Computed values

Ag atom inserted into amorphous Ir45Ta55, relaxed from the largest voids, mean over sites / r²SCAN (remark: a learned potential made the glass) / net atomic charge of Ag from Bader analysis, saddle point of the easiest hop: -0.50 e / atomic volume of Ag from Bader analysis, saddle point of the easiest hop: 16.9 Å3 / Ag magnetic moment at the saddle point of the easiest hop: 0 Bohr magnetons / first-neighbor distance of Ag at the saddle of the hop with the lowest activation energy: 2.56 angstrom
IrSi [Pnma], Ag migration by the vacancy mechanism, on Ir's site, paired with a vacancy of Ir, axes b < a < c / r²SCAN / Bader charge on Ag in the most stable configuration: -0.11 e / magnetic moment of Ag in the lowest-energy state: 0 Bohr magnetons / defect relaxation volume in the ground state: 0.0 Å3 / d_min(Ag-Si) in the lowest-energy configuration: 2.53 angstrom / d_min(Ag-Ir) in the lowest-energy configuration: 2.79 angstrom
an extra Ag atom in amorphous GeSe2, charge -1, mean over cells' lowest sites / r²SCAN (remark: a learned potential made the glass; the guest binds to a flaw of the glass in some cells) / net atomic charge of Ag from Bader analysis: 0.34 e / total spin magnetic moment: 0.0 Bohr magnetons
Ti2AlN [P63/mmc, No. 194], silver diffusion by exchange with a vacancy, on Al's site, paired with a vacancy of Al / r²SCAN / Bader charge on Ag in the most stable configuration: -1.50 e / magnetic moment of Ag in the lowest-energy state: 0.02 Bohr magnetons / defect relaxation volume in the ground state: 2.7 Å3 / d_min(Ag-Ti) in the lowest-energy configuration: 2.85 angstrom / d_min(Ag-Al) in the lowest-energy configuration: 2.90 angstrom
CoSi2 [Fm-3m, No. 225], interstitial silver diffusion / r²SCAN / Bader charge on Ag in the most stable configuration: -0.97 e
substitutional silver on an tungsten site in a-W39Si23N38, mean over sites / r²SCAN (remark: a learned potential made the glass) / net atomic charge of Ag from Bader analysis: 0.01 e / VB(Ag): 16.5 Å3 / Ag magnetic moment: 0 Bohr magnetons / distance from Ag to its nearest neighbor: 2.26 angstrom
NbC [Fm-3m], Ag migration by the vacancy mechanism, on C's site, paired with a vacancy of C / r²SCAN / Bader charge on Ag in the most stable configuration: -0.71 e / magnetic moment of Ag in the lowest-energy state: 0 Bohr magnetons / defect relaxation volume in the ground state: 14.0 Å3 / d_min(Ag-Nb) in the lowest-energy configuration: 2.51 angstrom / d_min(Ag-C) in the lowest-energy configuration: 3.16 angstrom
RhSi [Pnma, No. 62], silver diffusion by exchange with a vacancy, on Si's site, paired with a vacancy of Si, axes b < a < c / r²SCAN / QTAIM (Bader) net atomic charge of Ag at the saddle point: -0.13 e / transition-state silver magnetic moment: 0 Bohr magnetons / V_rel (saddle point): 5.1 Å3 / shortest Ag-Si interatomic distance at the saddle point: 2.34 angstrom / shortest Ag-Rh interatomic distance at the saddle point: 2.54 angstrom
substitutional silver on an tungsten site in a-W50Si20N30, mean over sites / r²SCAN (remark: a learned potential made the glass) / net atomic charge of Ag from Bader analysis: 0.05 e / VB(Ag): 15.9 Å3 / Ag magnetic moment: 0 Bohr magnetons / distance from Ag to its nearest neighbor: 2.17 angstrom
extra silver atom in phosphosilicate glass with a 1:8 P-to-Si ratio, charge +1, mean over cells / r²SCAN (remark: the glass is a bond-switching model) / Q_Bader(Ag) at the initial minimum of the migration path: 0.77 e / net spin moment at the start of migration: 0.0 Bohr magnetons / nearest-neighbour distance of Ag in the initial state of migration: 2.23 angstrom / strain energy of the glass in the initial state of migration: 0.34 eV
NbAl3 [I4/mmm], Ag on Al's site, the lowest of the inequivalent sites / r²SCAN / q_Bader(Ag): -1.45 e / local magnetic moment on Ag: 0 Bohr magnetons / defect relaxation volume: 3.4 Å3 / shortest Ag-Al interatomic distance: 2.68 angstrom / shortest Ag-Nb interatomic distance: 2.95 angstrom
Ag atom inserted into amorphous LaAlO3, charge -1, mean over cells' lowest sites / r²SCAN (remark: a learned potential made the glass) / net atomic charge of Ag from Bader analysis: -0.57 e / total spin magnetic moment: 0.0 Bohr magnetons